[r2SCAN+rVV10] geminal-silanol-terminated α-quartz SiO2(0001) (9.7 OH nm⁻²), etch step (*O)2Si(OH)2 + H2O(g) + NH3(g) → (*O)Si(OH)3 + *OH + NH3(g) (H2O breaking the Si-O back bond, with NH3 as the proton's relay), 1.44 nm² cell (remark: this method missed its lab check on barriers): intrinsic activation barrier (referenced to the adsorbed reactants) = 1.23 eV, ETS (relative to separated reactants) = 0.06 eV, backward barrier from the surface-bound products = 0.11 eV
[HSE06-D3(BJ)//r2SCAN+rVV10] H-covered Si(001)-2×1 with rebonded SB steps, reaction AsH3(g) + H* → AsH2* + H2(g) (exchange with a surface group; the two bonds swap partners) at a surface Si atom that is rebonded to a step, 4.73 nm² cell (remark: not checked against measurements; a lower path may exist): transition-state energy relative to the adsorbed state = 2.17 eV, TS energy vs. separated reactants = 1.80 eV, backward barrier from the adsorbed products = 2.37 eV, effective energy barrier including the desorption step (largest climb from any state to any later state) = 2.17 eV
[RPBE//r2SCAN+rVV10] otherwise H-passivated 4H-SiC(000-1) surface with bilayer-high steps, reaction BH3(g) → BH2* + H* (dissociative adsorption; BH2 goes to the C atom and H to the Si atom) at an atom of a step's edge and a top atom bonded to it (bare Si and bare C), 2.62 nm² cell (remark: r2SCAN+rVV10 missed its lab check on barriers): transition-state energy relative to the adsorbed state = 0.06 eV, TS energy vs. separated reactants = -1.56 eV, reverse barrier height Eb,rev = 1.16 eV
[rev-vdW-DF2//r2SCAN+rVV10] Si0.5Ge0.5(100)-(2×1), with one H on each dimer atom, etch step (*Ge)(*GeH)(*Si)SiH + Cl2(g) → (*Ge)(*Si)SiHCl + *GeHCl (Cl2 breaking the Si-Ge dimer bond), at a site where one Si atom starts bonded to H at 1.49, Si at 2.36, Ge at 2.40, Ge at 2.45 Å, 1.22 nm² cell (remark: r2SCAN+rVV10 missed its lab check on barriers; a lower path may exist; one random arrangement of the alloy): ΔE‡ relative to the adsorbed state = 0.18 eV, ETS relative to the separated reactants = -0.08 eV, transition-state energy relative to the final state, ETS − EFS = 2.95 eV, effective activation energy Ea,eff (largest uphill climb from any state to a later one) = 0.18 eV
[r2SCAN+rVV10] a-SiN:H ([H] = 20 at.%, cell composition Si44N62H26), reaction Si-N + H2 → Si-H + H-N of one molecule with one Si-N bond, at the bond with the lowest transition state found (remark: barely checked against measurements; the glass is a bond-switching model; probably about 0.2 eV too low, to judge by coupled cluster on molecules; the attacked bond doesn't fully break): energy barrier relative to the most stable pre-reaction complex at the bond = 1.17 eV
[optB88-vdW//r2SCAN+rVV10] amorphous Al2O3 with 7.2 OH per nm², reaction OctSH → C8H17S* + H* (by S-H scission; OctSH = 1-octanethiol), 2.22 nm² cell (remark: r2SCAN+rVV10 missed its lab check on barriers; one patch of a glass that a learned potential made; the slab has a lower form): ΔE‡ (from the adsorbed state) = 0.70 eV, apparent activation energy relative to the separated reactants = -0.80 eV
[optB88-vdW//r2SCAN+rVV10] clean TiN(100) surface, reaction Ru(tmm)(CO)3 → Ru(tmm)(CO)2* + CO* (Ru(tmm)(CO)3 = tricarbonyl(trimethylenemethane)ruthenium) at a full inhibitor layer of N,N-dimethylaniline (bound by PhNMe2 → C8H10N* + ½ H2; 2.2 per nm²), 1.78 nm² cell (remark: not checked against measurements; its electronic state is in doubt): ΔE‡ (from the adsorbed state) = 1.96 eV
[HSE06-D3(BJ)//r2SCAN+rVV10 with a CCSD(T) cluster correction] NH2/NH-terminated β-Si3N4(10-10) (4.5 NH2/nm², 4.5 NH/nm²), etch step (*N)3Si(NH2) + H2O(g) → (*N)3Si(OH) + NH3(g) (H2O replacing NH2), 1.32 nm² cell (remark: r2SCAN+rVV10 missed its lab check on barriers): intrinsic activation barrier (referenced to the adsorbed reactants) = 1.40 eV, ETS (relative to separated reactants) = 0.86 eV, backward barrier from the surface-bound products = 1.88 eV
[rev-vdW-DF2//r2SCAN+rVV10] clean (110) surface of tungsten, reaction Mo(PhEt)2 → C16H19Mo* + H* (by C-H scission; Mo(PhEt)2 = bis(ethylbenzene)molybdenum) at a full inhibitor layer of pyridine (bound by pyridine → C5H4N* + ½ H2; 4.7 per nm²), less one molecule per cell,, 1.48 nm² cell (remark: not checked against measurements; a spectator ligand has slipped on or left its metal; other bonds change too; the inhibitors move aside, over an unknown barrier): ΔE‡ (from the adsorbed state) = 1.36 eV
[r2SCAN+rVV10] otherwise uncovered (10-10) surface of AlN, reaction Cl* + H* → HCl(g) (recombinative desorption) at two bonded surface atoms (Al-Cl and N-H), 1.23 nm² cell (remark: this method missed its lab check on barriers; no saddle was found): forward reaction barrier, Ea,fwd = 3.51 eV
[rev-vdW-DF2//r2SCAN+rVV10] otherwise clean Ge(001)-2×1, strained by −1.5% in its plane, reaction Cl* + H* → HCl(g) (recombinative desorption) at neighbouring atoms of two dimers in one row (Ge-Cl and Ge-H), 2.48 nm² cell (remark: r2SCAN+rVV10 missed its lab check on barriers): forward reaction barrier, Ea,fwd = 1.11 eV, backward barrier from the adsorbed products = 0.02 eV, effective energy barrier including the desorption step (largest climb from any state to any later state) = 1.42 eV
[RPBE//r2SCAN+rVV10] hydroxylated hexagonal La2O3(0001), with 10.0 OH per nm², reaction O-H* + O-Hf(C5H5)(NMe2)2* → (O)2Hf(C5H5)(NMe2)* + HNMe2 (later ligand exchange; following O-H* + HfCp(NMe2)3 → O-Hf(C5H5)(NMe2)2* + HNMe2; the grafted Hf is bonded to one O and one OH of the surface), 1.20 nm² cell (remark: r2SCAN+rVV10 missed its lab check on barriers): forward reaction barrier, Ea,fwd = 0.27 eV, backward barrier from the adsorbed products = 0.48 eV, effective energy barrier including the desorption step (largest climb from any state to any later state) = 0.27 eV
[rev-vdW-DF2//r2SCAN+rVV10] H/GaN(0001), with the reaction site excluded from the H coverage, reaction CH3* + H* → CH4(g) (recombinative desorption) at two neighbouring top atoms (In-CH3 and Ga-H), H on three top atoms in four, 1.05 nm² cell (remark: r2SCAN+rVV10 missed its lab check on barriers): forward reaction barrier, Ea,fwd = 2.39 eV, backward barrier from the adsorbed products = 1.68 eV